DFT results

1. rhombohedral CIN [R3m], under 2 GPa: r²SCAN+D3(BJ) calculated direct gap Eg,dir 4.546 eV